Simulation summary

cyclic adsorbate cyclo[C(CHCH₃)CHCHCHCH] on a Ni(111) slab by detailed balance with unit sticking on rev-vdW-DF2 (remark: this method missed its lab check on binding energies) → log10 of the desorption rate constant in s⁻¹ (200 °C) -11.2, log10 of the desorption rate constant in s⁻¹ (300 °C) -6.0, log10 of the desorption rate constant in s⁻¹ (400 °C) -2.3
one Mo atom on a free-standing pristine WS₂ monolayer with the trigonal prismatic 1H structure, where it lands, in a periodic sheet of 81 atoms by HSE06+rVV10 on r2SCAN+rVV10 geometries → highest filled level relative to the vacuum (on the atom's side) -4.28 eV, lowest empty level relative to the vacuum (on the atom's side) -3.79 eV
V_O near the interface of HfO₂/SiO₂ on Si₀.₇₅Ge₀.₂₅(001) pseudomorphically strained to Si, 1.2 Å into the amorphous SiO2 from interface 1, the upper (001) face of Si0.75Ge0.25 against SiO2, total charge 0, reaction: Si-Si + H2 → Si-H + H-Si by hybrid DFT (HSE06) (remark: one path at one site in one model; not checked against measurements) → energy of the initial state relative to the neutral site alone and H2 in the gas -0.20 eV, energy of the transition state relative to the neutral site alone and H2 in the gas 1.87 eV, energy of the final state relative to the neutral site alone and H2 in the gas -1.41 eV
gas-phase reaction AlH3(NMe3) + H2O → AlH2(OH)(NMe3) + H2 by transition-state theory on ωB97M-V//PBE0-D3(BJ) (remark: not checked against measurements; the barrier from the reactants' complex may be much higher) → log10 of the rate per molecule in s⁻¹ under 100 Pa of the co-reactant (200 °C) -0.7, log10 of the rate per molecule in s⁻¹ under 100 Pa of the co-reactant (300 °C) 0.0, log10 of the rate per molecule in s⁻¹ under 100 Pa of the co-reactant (400 °C) 0.4
gas-phase dissociative ionization e⁻ + MoO2Cl2(OMe2) → MoOCl2(OMe2) + O⁺ + 2 e⁻ by r2SCAN-D4//ωB97X-D3(BJ) (remark: not checked against measurements) → thermochemical threshold energy at 0 K 19.72 eV
interstitial F in amorphous In-Ga-Zn oxide (In:Ga:Zn = 1:3:6), at a site where it rests at charge -1 as a fluoride ion, with F bonded to In at 2.13 Å, In at 2.21 Å, Fermi level at the conduction band minimum, against ½F2 by DFT (r2SCAN) (remark: a learned potential made the glass; not checked against measurements; one site in one model) → formation energy (charge -1) -4.24 eV
the gas-phase reaction InF3(OH2) → InF3 + H2O by r2SCAN-D4//PBE0-D3(BJ) (remark: this method missed its lab check) → bond dissociation enthalpy at 298 K 97.9 kJ/mol
boron atom adsorbed on the Al termination of RuAl(100), 1.4 B atoms/nm², most stable site by rev-vdW-DF2 → largest displacement of a host atom 0.14 Å, strain energy of the host lattice 0.37 eV
gas-phase dissociative ionization e⁻ + iPr → CMe2 + H⁺ + 2 e⁻, parent molecule: isopropyl radical by PBE0-D3(BJ)//ωB97X-D3(BJ) (remark: not checked against measurements; a ground state's spin is unsure) → thermochemical threshold energy at 0 K 18.16 eV
Cu₂O(100) with 5.6 bridging OH/nm² (model of native copper oxide), reaction MoOCl4 → MoOCl3* + Cl*, 1.43 nm² cell, gas at 10 Pa by transition-state theory on r2SCAN+rVV10 (remark: this method missed its lab check on sticking probabilities; a spin crossing wasn't calculated; an electron probably moves on adsorption) → log10 of the prefactor of the reaction from the adsorbed state in s⁻¹ (250 °C) 12.5, log10 of the rate constant of the reaction from the adsorbed state in s⁻¹ (250 °C) 7.2
aqueous conversion of [Bi(NH3)5(H2O)2]³⁺ (distorted pentagonal bipyramidal, singlet) to [Bi(NH3)5]³⁺ (square pyramidal, singlet), balanced by liquid water by LC-ωPBE-D3(BJ)/SMD//B3LYP-D4 with no outer waters (remark: not checked against measurements) → standard Gibbs energy change at 25 °C -13.8 kJ/mol
process e⁻ + ZnCl₂(PH₃) → ZnCl₂⁻ + PH₃ (DEA, gas phase) by B2GP-PLYP-D3(BJ)//ωB97X-D3(BJ) (remark: not checked against measurements) → thermochemical threshold energy at 0 K -0.64 eV